Computed values

Within PBE, BaSnF4 (P21) is found to have a mass per unit volume of 4.652 g/cm³, a unit-cell edge length a of 4.691 Å, a b of 5.851 Å, a conventional-cell β of 95.92 ° and an average distance from the Ba site to its 6 nearest neighbors of 2.710 Å. When BaSnF4 (tetragonal, P4/nmm) is measured, the density is 5.15 g/cm³ (X-ray density). MgCrO2 (R-3m) was studied in PET-OMat-S (machine-learned potential) (remark: not the ground state; without LO-TO splitting), where its highest-frequency Γ mode without LO–TO splitting equals 507 cm^-1.